AlN(0001) with 0.75 ML OH and 0.25 ML H2O together capping every top Al atom, Cl atom (bonded to B; accepting 2 H bonds from O; one of 3 alike) of intact adsorbed BCl3, coverage 1.00 × 10¹⁴ cm⁻² | HSE06 ΔSCF on r2SCAN+rVV10 geometries (remark: not checked against measurements; the slab has an unscreened polarization field; the surface is metastable, as it has a lower form; a bond of the surface opens) | EB(Cl 2p3/2) − EB(Cl 2p3/2, Cl bonded to B in BCl3 gas): -3.07 eV
HfO2(-111) (monoclinic, clean surface), Cl atom (in Cl5W; bonded to W; Cl-W 2.34 Å) of reacted WCl6 (split into Cl5W (on Hf and O) and Cl (on Hf)), coverage 0.76 × 10¹⁴ cm⁻² | PBEsol ΔSCF on r2SCAN+rVV10 geometries (remark: not checked against measurements; other products may be lower; less sure, as electrons probably drifted into a level that the hole pulls down) | EB(Cl 2p3/2) − EB(Cl 2p3/2, Cl bonded to W in WCl6 gas): -1.93 eV
ZrO2(-111) (monoclinic, clean surface), Cl atom (in Cl5W; bonded to W, and to Zr of the surface; one of 2 alike) of reacted WCl6 (split into Cl5W (on O and Zr) and Cl (on Zr)), coverage 0.75 × 10¹⁴ cm⁻² | PBEsol ΔSCF on r2SCAN+rVV10 geometries (remark: not checked against measurements; other products may be lower; less sure, as electrons probably drifted into a level that the hole pulls down) | EB(Cl 2p3/2) − EB(Cl 2p3/2, Cl bonded to W in WCl6 gas): -1.28 eV
pristine ruthenium (0001) substrate, Cl atom (in Cl4Ta; bonded to Ta) of the adsorbed product of the step TaCl5 → TaCl4* + Cl*, coverage 0.99 × 10¹⁴ cm⁻² | r2SCAN ΔSCF on r2SCAN+rVV10 geometries (remark: not checked against measurements; the product may have lower forms) | ΔEB(Cl 2p3/2) + Φ(adsorbate-free surface), relative to the average over 5 Cl bonded to Ta in gaseous TaCl5: -2.43 eV | initial-state part of the Cl 2p3/2 shift (relative to Cl bonded to Ta in gaseous TaCl5, a mean over 5 such atoms, after adding the adsorbate-free surface's work function): -0.41 eV | final-state (screening) part of the Cl 2p3/2 shift (relative to Cl bonded to Ta in gaseous TaCl5, a mean over 5 such atoms, after adding the adsorbate-free surface's work function): -2.02 eV
pristine iridium (111) substrate, Cl atom (bonded to Si) of intact adsorbed SiMe2Cl2, coverage 0.98 × 10¹⁴ cm⁻² | r2SCAN ΔSCF on r2SCAN+rVV10 geometries (remark: not checked against measurements; at best metastable, as a reacted form is lower; the hole is probably overscreened in this small cell; a charge-transfer final state, so the main line may lie higher) | core-level Cl 2p3/2 binding-energy shift (relative to Cl bonded to Si in gaseous SiMe2Cl2, after adding the adsorbate-free surface's work function): -0.39 eV | final-state (screening) part of the Cl 2p3/2 shift (relative to Cl bonded to Si in gaseous SiMe2Cl2, after adding the adsorbate-free surface's work function): -1.37 eV
α-cristobalite SiO2(101) with 4.9 single silanols per nm², Cl atom (bonded to Nb; Cl-Nb 2.26 Å) of intact adsorbed NbCl5, coverage 0.61 per nm² | HSE06 ΔSCF on r2SCAN+rVV10 geometries (remark: not checked against measurements) | ΔBE Cl 2p3/2 vs. gaseous NbCl5 reference averaged over 5 Cl atoms bonded to Nb: -0.53 eV